Calculated properties

formula; space group; theory; average volume per atom [Å^3/atom]
HgZnTe2; P3m1; DFT (PBEsol); 31.1